Calculated properties

Task: estimate the LDA (SIESTA, unrelaxed, minimal basis) result for a Σ13(134) grain boundary in Mo with its roomy atom taken out.
Answer: specific grain boundary resistance 0.6054 fΩ m²

Q: What does r2SCAN give for a (10-11) grain boundary in Ru with C in hole 2 and C for its roomy atom, in a 3-fold cell?
A: The segregation energy per defect is -0.0443 eV, the grain boundary formation energy is 0.535 J/m², the excess volume ΔV/A is 0.455 Å and the specific grain boundary resistance is 0.5886 fΩ m².

Q: What does PET-MAD (a learned potential) give for O2 on bare (110)-oriented niobium?
A: The dissociation barrier of O2 is 0.00 eV and the dissociative ΔE_ads of O2 is -11.7 eV.

Task: estimate the r2SCAN (our DFT code, relaxing) result for a Σ13(510) Cu grain boundary with C at interstitial site 1 and C substituted at the loose site.
Answer: segregation energy per defect -1.19 eV, grain boundary formation energy -0.224 J/m², excess volume ΔV/A 0.822 Å and specific grain boundary resistance 0.6795 fΩ m²

Q: What does PET-MAD (a learned potential) give for the O/Re(0001) system at an applied strain of -4.8%?
A: The Ead of O at 1/4 ML coverage is -4.43 eV, the differential adsorption energy of oxygen on going from 1/4 to 1/2 monolayer is -4.29 eV, the ΔE_ads(O, 1/2 → 1 ML) is -3.60 eV and the vertical vibrational frequency of oxygen at a coverage of 1/4 monolayer is 587 1/cm.

Q: What does ωB97M-V (PySCF) give for the insertion of SiH(NH2) into H3Sn-SeH?
A: The prereactive complex binding energy is 19.34 kJ mol⁻¹, the E(TS) − E(separated reactants) for insertion is 4.44 kJ mol⁻¹ and the reaction energy ΔE is -158.80 kJ mol⁻¹.

Q: What does PET-MAD (a learned potential) give for a Σ3 (112) twin boundary in molybdenum with oxygen replacing the host atom at the crowded site?
A: The segregation energy per defect is -2.14 eV, the grain boundary formation energy is -2.22 J/m² and the excess volume ΔV/A is 0.487 Å.

Task: estimate the r2SCAN (VASP, relaxed) result for Ga_i in the a-Ti0.50(Si,Ge)0.50 layer of a contact to Si0.5Ge0.5 (site 1, coordination 3 Ge + 2 Si, sample #15).
Answer: energy change on segregation from the bulk -0.542 eV, electron SBH shift -0.245 eV and extra volume due to the impurity atom 6.65 Å³